{"compound": "In2O3 (Ia-3) with Re on 3.12% of the In sites (9.5×10²⁰ cm⁻³)", "system": "periodic array of neutral dopants, site beside 6 O, at the undoped r2SCAN lattice, site symmetry -3, no spin-orbit coupling", "method": "r²SCAN", "remark": "not checked against measurements", "E_F relative to the CB edge [eV]": 1.162}
{"compound": "MgZnO₂ (Pmc21) with 6.25% of the Zn sites occupied by Ga (1.3×10²¹ cm⁻³)", "system": "ordered alloy, periodically repeated neutral dopants, lattice constants fixed at the undoped r2SCAN values, no SOC", "method": "r²SCAN", "remark": "not checked against measurements", "E_F relative to the CB edge [eV]": 1.096}